DFT results

crystal; space group; functional; 400–700 nm absorption cross section per volume of a sphere in water in the small-particle limit [μm²/μm³]; 700–1350 nm absorption cross section per volume of a sphere in water in the small-particle limit [μm²/μm³]
Sr2Ga7Al; P-4m2; DFT (r2SCAN); 9.5; 4.8